Calculations on rock salt GaN with Li on 8.33% of the cation sites and P on 8.33% of the cation sites (stress-free, one quasi-random Ga40Li4P4N48 cell) with DFT-PBEsol (remark: the same calculation in r2SCAN+rVV10 missed its lab check) yield a relative energy with respect to the wurtzite phase of 608.6 meV per formula unit.